Computed values

According to rev-vdW-DF2, CuSnAl2S5 (P3m1) has a volume of 18 Å3/atom.